Calculated properties

Formula	Functional	Remark	log10 of an upper limit on the rate constant (cm³ molecule⁻¹ s⁻¹) at 100 °C in the high-pressure limit	log10 of an upper limit on the rate constant (cm³ molecule⁻¹ s⁻¹) at 200 °C in the high-pressure limit	log10 of an upper limit on the rate constant (cm³ molecule⁻¹ s⁻¹) at 300 °C in the high-pressure limit	log10 of an upper limit on the rate constant (cm³ molecule⁻¹ s⁻¹) at 400 °C in the high-pressure limit
gas-phase formation of WBr₄I and AlBrI₂ from WBr₅ and AlI₃ via ligand exchange	collision-limit rate theory on PW6B95-D3(BJ)//ωB97X-D3(BJ)	not checked against measurements; no saddle was found, and the real rate may be far lower; strong spin-orbit coupling is left out	-9.9	-9.8	-9.8	-9.7
the gas-phase ligand exchange Hf(CH3)2F2 + Al(CH3)3 → Hf(CH3)3F + Al(CH3)2F	collision-limit rate theory on ωB97M-V//ωB97X-D3(BJ)	not checked against measurements; no saddle was found, and the real rate may be far lower	-13.3	-12.2	-11.5	-11.1